When SrMg2Ag [Cmcm, #63] is calculated with BEEF-vdW, the enthalpy of formation is -0.20 eV per atom.
We ran DFT-PBEsol on MnCu14Al [P4/mmm, #123] and found that its DOS near EF (about ±0.4 eV) is 0.366 states/eV per atom, its spin polarization P close to the Fermi level is -18.38 % and its largest on-site spin moment is 3.642 Bohr magnetons.
We ran DD-r²SCANH on Ge2H6O2S [Cmcm] (-2.25% uniaxial strain along [010], other dimensions held) and found that its theoretical energy band gap is 5.80 eV.
When LiAlSe2 [I-42d, #122] is calculated with vdW-DF-C09 (remark: doubtful: it includes the strain energy of another functional's geometry), the enthalpy of formation is -1.12 eV per atom.
We ran r²SCAN-L on NaLi2MoO4 [P-421m, #113] and found that its 589 nm reflectivity is 25.34 %, its RI at 589 nm is 2.901, its Im(ñ) at 589 nm is 0.569, its RI at 193 nm is 1.609 and its Im(ñ) at 193 nm is 1.286.
When Sn2Si5C [I-4, #82] (under biaxial strain of +2.4% in the (001) plane) is calculated with GFN1-xTB (tight binding), the cell volume per atom is 20.6 Å3/atom.
We ran rVV10 on AlGaTe2 [Cm, #8] (remark: doubtful) and found that its me* is 0.25 m0.
We ran DFT-HSE06 on BeAg2GeS4 [I-42m, #121] (constrained to the BeAg2SnS4 lattice) and found that its theoretical energy band gap is 1.70 eV.